Calculated properties

According to PBE+U, Sr4TiV2O10 (I4/mmm) has a heat of formation of -3.14 eV atom⁻¹.
At the DFT (r2SCAN) level, SnGe2S3 (Cm) shows a heat of formation of -0.25 eV atom⁻¹.
As measured, VSO5 (phase not stated) has a formation enthalpy of -1309 kJ/mol (298 K). According to r2SCAN+rVV10, α-VSO5 (spins ferromagnetic) (remark: doubtful: it includes the strain energy of another functional's geometry) has a heat of formation of -2.00 eV atom⁻¹.
At the DFT (PBEsol) level, SnGeSiO6 (P2) shows a heat of formation of -1.93 eV atom⁻¹.